Computed values

the gas-phase protolysis Sc(acac)3 + HI → Sc(acac)2I + Hacac, Hacac: acetylacetone (enol), acac: acetylacetonate by transition-state theory with Eckart tunneling on r²SCAN-D4//ωB97X-D3(BJ) (remark: the same calculation in ωB97M-V missed its lab check on rates; overstated, as the saddle lies below the reactants) => log₁₀ of the rate coefficient in cm³ molecule⁻¹ s⁻¹ at 100 °C in the high-pressure limit -14.7, log₁₀ of the rate coefficient in cm³ molecule⁻¹ s⁻¹ at 200 °C in the high-pressure limit -14.7, log₁₀ of the rate coefficient in cm³ molecule⁻¹ s⁻¹ at 300 °C in the high-pressure limit -14.7, log₁₀ of the rate coefficient in cm³ molecule⁻¹ s⁻¹ at 400 °C in the high-pressure limit -14.7